DFT results

According to MACE-MPA-0 (machine-learned potential), the titanium tungsten carbide Ti2W2C3 [C2/m] has a wavenumber of the lowest-lying optical phonon at the Brillouin zone centre (negative if imaginary) of 126.0 cm^-1.

According to optB86b-vdW, Ta at the Sc position (Ta_Sc) in intermetallic Mg2ScPd [Cmcm] (sublattice concentration 1/6) (remark: doubtful: it includes the strain energy of another functional's geometry) has a substitutional energy of 2.15 eV.

According to GGA-PBEsol, the scandium zirconium oxide Sc2ZrO [P6_3/mmc] has a bulk modulus K of 107 GPa.

At the MACE-MPA-0 (machine-learned potential) level, the tantalum niobium telluride Ta4NbTe4 [I4/m] shows an elastic modulus C11 of 112.7 GPa, an elastic modulus C12 of 122.0 GPa, an elastic modulus C13 of 48.19 GPa, an elastic modulus C33 of 151.2 GPa, an elastic modulus C44 of 53.08 GPa and a max. Γ phonon freq. (computed cell) of 181.0 cm^-1.

According to GGA-PBEsol, the (110) surface plane of aluminum vanadium oxide AlVO4 [Cmcm] (film thickness 4.5 Å) has a γ_surf of 0.63 J m⁻².

At the r²SCAN+rVV10 level, intermetallic TiW8 [I4/mmm] shows a mean density of states in a window of roughly ±0.2 eV centred on E_F of 0.323 states/eV per atom.

According to LDA, the intermetallic CoPtCu2(110) surface [P4mm] (film thickness 7.5 Å) has a mean density of states in a window of roughly ±0.2 eV centred on E_F of 1.038 states/eV per atom, a spin polarization near the Fermi level of -59.53 % and a largest on-site spin moment of 1.784 μ_B.

At the r²SCAN level, the intermetallic ZrPt5Zn4(110) surface [P4/mmm] (film thickness 6.1 Å) shows a γ_surf of 1.61 J m⁻².

At the r²SCAN level, In at the Sn position (In_Sn) in intermetallic YRh2Sn [I4/mmm] (sublattice concentration 1/8) shows a cell parameter a of 4.510 angstrom, a c lattice constant of 7.077 angstrom, an avg. dopant–NN distance (14 neighbors) of 3.062 angstrom and a change in cell volume per atom of -0.011 %.

According to GGA-PBEsol, the B27 TiSi(110) surface (film thickness 6.3 Å) has an electron work function of 4.07 eV.

According to GGA-PBEsol, the (100) surface of Ni3CuAl2 [Cmmm] (6.9 Å film) has a γ_surf of 2.33 J m⁻².

According to r²SCAN, B4NP2As [Cm] has a formation energy per atom of -0.21 eV per atom.